Computed values

monoclinic Zn3(BO3)2 in C2/c, No. 15
functional: DFT-r2SCAN
E_form: -2.0 eV per atom